First-principles data

compound, symmetry, system, functional, remark, result
Mo1 S1 Se1, "C2/m, no. 12", "atomically thin sheet, 1 layer", optB86b-vdW, -, E_vac − E_CBM 4.0 eV
fluorite-type CoSi2, Fm-3m, "Ni substituting for Co, 1 in 8", LDA, doubtful: it includes the strain energy of another functional's geometry, substitution energy 0.2 eV